free-standing (-111) slab of monoclinic (P21/c) HfO2 with 6 cation layers, 2×1 cell, bare, 2 Y on Hf sites and 1 O vacancy per 87 Å² cell, dopants in the outermost cation layer; r2SCAN+rVV10 (remark: this method missed its lab check); segregation energy from the film's middle (negative if favorable) -1.350 eV per Y